Formula, Space group, Theory, Result
Pd6Sr2Ge, No. 12, DFT (r2SCAN), elastic constant C44 25.8 GPa; elastic constant C55 39.5 GPa; elastic constant C66 39.7 GPa; elastic constant C15 6.1 GPa; elastic constant C25 -2.3 GPa; elastic constant C35 3.1 GPa
BaBi6O20As4, No. 2, hybrid DFT (HSE06), computed VBM–CBM gap 4.69 eV
Ba6N3H2I, No. 164, r²SCAN+rVV10, nearest-neighbour bond length d(Ba–N) 2.76 Å; nearest-neighbour bond length d(Ba–H) 3.01 Å; nearest-neighbour bond length d(Ba–I) 3.61 Å
Ti2GdO5, No. 55, r²SCAN+U, nearest-neighbour bond length d(Ti–O) 1.75 Å; nearest-neighbour bond length d(Gd–O) 2.34 Å